{"formula": "AgAl11Ca3Te20Zn", "sg": "P1", "xc": "DFT-r2SCAN", "net magnetic moment μ [μB per atom]": 0.00}